Simulation summary

We ran vdW-DF2 on LiSr2AuO4 (P4/mmm, #123) and found that its elastic constant C13 is 27.64 GPa, its elastic constant C33 is 150.5 GPa, its elastic constant C44 is 31.25 GPa, its Poisson's ratio (Hill average) is 0.304, its longitudinal speed of sound in a polycrystal is 4.702 km/s and its transverse speed of sound in a polycrystal is 2.497 km/s.
When Ba6Re2N6O (R-3, #148) (ε_biax = -0.8% in the (0001) plane) is calculated with GGA-PBEsol (remark: doubtful), the density of states within about 0.4 eV of the Fermi level is 0.493 states/eV per atom.
We ran WC on PtPdSi (Pnma, #62) and found that its calculated band gap is 0.00 eV.
We ran r²SCAN on Cs2MnCl4 (I4/mmm, #139) (remark: not the ground state) and found that its formation energy is -2.06 eV per atom. Experiment gives Cs2MnCl4 (phase not stated) a formation enthalpy of -333.8 kcal/mol, or -2.068 eV/atom (298 K, solution calorimetry).